[DFT-r2SCAN] VMoNbS6 (space group Cm), sheet, 1 layer: ionization potential = 6.01 eV
[HSE12] HgTlCl (1 0 0) surface (space group #129), film 10.9 angstroms in thickness: ionization potential = 5.04 eV
[DFT-HSE06] Cr₂InCl₆ (112̄0) surface (space group #162), film 6.2 angstroms in thickness: ionization potential = 6.37 eV
[DFT-PBEsol] KLaSSe (112̄0) surface (space group #160), film 10.8 angstroms in thickness: ionization potential = 4.33 eV
[r²SCAN+D4] LiSrBi (space group Pnma), (100) surface, 8.1 Å film: ionization potential = 3.83 eV
[TM] LuScO₃ (112̄0) surface (space group #194), film 5.3 angstroms in thickness: ionization potential = 4.57 eV
[DFT-r2SCAN] Ba₂Ir₃O₈ (1 1 0) surface (space group #12), film 11.1 angstroms in thickness: ionization potential = 3.47 eV
[r²SCAN+D3(BJ)] Sb₂SSeTe (space group #12), two-dimensional (2D) nanosheet, layer number N = 1: ionization potential = 5.20 eV
[DFT (LDA)] chalcopyrite GaAlAs2 (space group I-42d), (110) surface, 14.0 Å film: ionization potential = 5.20 eV
[DFT (LDA)] CaLaCuTe₃ (0 1 0) surface (space group #11), film 4.3 angstroms in thickness: ionization potential = 5.32 eV
[DFT-PBEsol] ordered In₀.₅Ga₀.₅As (1 0 0) surface (space group #115), film 14.5 angstroms in thickness: ionization potential = 4.79 eV
[DFT-PBEsol] ordered Mg₀.₅Zn₀.₅S₀.₅Se₀.₅ (101̄0) surface (space group #186), film 6.9 angstroms in thickness: ionization potential = 6.05 eV
[r²SCAN+SOC] β-SrCN₂ (101̄0) surface (space group #166), film 5.7 angstroms in thickness: ionization potential = 3.92 eV
[DFT-PBEsol] Pb₃Sn₂Se₅ (1 0 0) surface (space group #71), film 8.5 angstroms in thickness: ionization potential = 4.52 eV
[DFT-PBEsol] Li₂TlAsI₆, (112̄0)-oriented slab, approximately 11 Å thick, indexed in the ordered unit cell, with Cl on the outermost I sites (remark: doubtful: a label or description may not fit the structure that was computed): ionization potential = 6.15 eV
[DFT-HSE06] TiRhAs (1 1 0) surface (space group #216), film 6.2 angstroms in thickness: ionization potential = 4.14 eV